Calculated properties

We ran HSE06 + transition-state theory with a kT/h prefactor on an N DB with three Ga back bonds near the SiO2/Al0.25Ga0.75N interfaces on the polar faces (0.9 Å into the Al0.25Ga0.75N from interface 2, the N face, (000-1), of Al0.25Ga0.75N against SiO2, total charge 0, reaction: N-H + H′2 → N-H′ + HH′) (remark: one path at one site in one model; not checked against measurements) and found that its log10 of the zero-point-corrected forward rate per second (at 125 °C) is -19.1, its log10 of the zero-point-corrected forward rate per second (at 400 °C) is -5.8, its log10 of the zero-point-corrected reverse rate per second (at 125 °C) is -19.1 and its log10 of the zero-point-corrected reverse rate per second (at 400 °C) is -5.8.
When manganese substituting for indium in c-In2O3 (In(C2) site, +1 charge state, 3 unpaired electrons, without free-carrier scattering, defect density 1×10^20 cm^-3, at 300 K, relaxation-time approx.) is calculated with r2SCAN + T-matrix and Boltzmann transport (remark: this method missed its lab check on dopants that give free carriers; the defect's scattering is probably a little low; leaves out scattering by the defect's spin or reorientation), the phonon frequency (below which 50% of the heat is carried) is 1.5 THz and the phonon mean free path (below which 50% of the heat is carried) is 130 nm.
When the reaction La-O-H* + InMe3 → La-O-InMe2* + CH4 (next cycle's ligand exchange; following O-H* + LaCp3 → O-La(C5H5)2* + CpH and then O-La(C5H5)2* + H2O → O-La(C5H5)(OH)* + CpH and then O-La(C5H5)(OH)* + H2O → O-La(OH)2* + CpH; the grafted La is bonded to two O and two OH of the surface) on α-cristobalite SiO2(101) with 4.9 single silanols per nm² (1.63 nm² cell) is calculated with r2SCAN+rVV10 (remark: the reference surface relaxed to a lower form; the starting fragment isn't quite the equation's), the highest occupied level of the slab (after the step, with any gaseous product gone, relative to vacuum) is -6.63 eV, the lowest unoccupied level of the slab (after the step, with any gaseous product gone, relative to vacuum) is -1.46 eV and the change in the cell's outward dipole (after the step, with any gaseous product gone, from the surface before the step) is -0.12 e Å.
When an In atom (bonded to 4 O; 3.44 Å from the defect) at interstitial H (charge -1; as H on metal; nearest metals Zn at 1.9 Å, In at 1.9 Å, Zn at 2.1 Å, Zn at 2.2 Å and In at 3.4 Å) in amorphous In-Ga-Zn-O (In:Ga:Zn = 2:1:3) is calculated with r²SCAN (remark: such values missed their lab check, which had only other elements; a learned potential made the glass; usually not the lowest form at this charge; includes a lasting rearrangement of the glass), the quadrupole coupling C_Q of ¹¹⁵In is -284 MHz and the field-gradient asymmetry η is 0.69.
We ran HISS + one-dimensional multiphonon theory with HSE06 coupling on magnesium substituting for titanium in rutile TiO2 [P42/mnm] (spin state with total moment 1 μB for defect charge -1 and 0 μB for defect charge -2) (remark: one charge is never the lowest (negative U); depends on the cell's size; other routes probably dominate; such values missed their lab check badly, and real capture can be far faster) and found that its direct multiphonon capture cross-section at 300 K (electron capture at charge -1) is 3.8e-23 cm².
We ran HSE06 on nickel substituting for aluminum in Al8 As7 Sb1 [F-43m] (site 16e of an ordered alloy, neighbours 3×As and 1×Sb, ⟨d⟩ = 2.49 Å) (remark: this method missed its lab check on levels) and found that its emission width at 300 K (electron capture at charge 0) is 0.22 eV.
When the band of the antisymmetric C-H stretch of CH2 bonded to C and three Mo (one mode per cell) at the reacting site after the step ZnEt2 → ZnEt* + Et* on bare Mo(110) surface (simulation cell of 1.1 nm²) is calculated with r2SCAN+rVV10 (remark: not checked against measurements; the product may have lower forms), the infrared intensity (per cell, field normal to the surface) is 0.0 km/mol.
We ran LAK on r2SCAN geometries on a Ga atom (bonded to 5 O at 1.90 to 2.00 Å) in a-Ga2O3 (no defects, quench #6) (remark: such values missed their lab check; a learned potential made the glass) and found that its quadrupole coupling C_Q of ⁷¹Ga is 22.3 MHz.